* LaCuAgIn (space group F-43m): r²SCAN wavelength of the reflectance dip 420 nm, reflectivity at the dip 36 %
* ScNiIrAl (space group F-43m): r²SCAN wavelength of the reflectance dip 540 nm, reflectivity at the dip 37 %
* HfTa2Se6 (space group C2/m): r2SCAN+rVV10 wavelength of the reflectance dip 420 nm, reflectivity at the dip 19 %
* LaZnAl2 (space group Pnma): r²SCAN wavelength of the reflectance dip 660 nm, reflectivity at the dip 51 %
* Y6SbSe5 (space group C2/m): r2SCAN+rVV10 wavelength of the reflectance dip 520 nm, reflectivity at the dip 12 %
* PtAu2Sn3 (space group R-3c): r²SCAN wavelength of the reflectance dip 740 nm, reflectivity at the dip 67 %
* Ti4Rh5Zn (space group P4/mmm): r²SCAN wavelength of the reflectance dip 620 nm, reflectivity at the dip 44 %
* Sr2Ca6IrAu (space group Fm-3m): r²SCAN wavelength of the reflectance dip 550 nm, reflectivity at the dip 47 %
* TiPtCuAu (space group I-4m2): r²SCAN wavelength of the reflectance dip 440 nm, reflectivity at the dip 52 %
* LaTaCo (space group P4/nmm): r²SCAN wavelength of the reflectance dip 530 nm, reflectivity at the dip 51 %
* SrNi4Bi12 (space group Im-3): r2SCAN+rVV10 wavelength of the reflectance dip 500 nm, reflectivity at the dip 59 %
* Mg4Pt2AgAu (space group R-3m): r²SCAN wavelength of the reflectance dip 610 nm, reflectivity at the dip 72 %
* La2ScPd4Si3 (space group P-4m2): r²SCAN wavelength of the reflectance dip 400 nm, reflectivity at the dip 34 %
* BaMgZnAl2 (space group Imm2): r²SCAN wavelength of the reflectance dip 470 nm, reflectivity at the dip 53 %
* TiVCAs (space group P-3m1): r²SCAN wavelength of the reflectance dip 430 nm, reflectivity at the dip 40 %
* MgRhPdGe (space group F-43m): r²SCAN wavelength of the reflectance dip 440 nm, reflectivity at the dip 34 %